Calculated properties

wurtzite gallium nitride [P63mc], Be–Fe complex (Be_Ga–Fe_Ga), charge -1, spin 5/2, about C1 symmetry, nucleus: N with 3 Ga at 1.94 to 1.95 Å and 1 Fe at 1.98 Å, 1.98 Å from the atom with the most spin by r²SCAN on HSE06 geometries → ¹⁴N nuclear quadrupole coupling constant -0.78 MHz, site spin magnetisation (Voronoi-cell integration) 0.179 electrons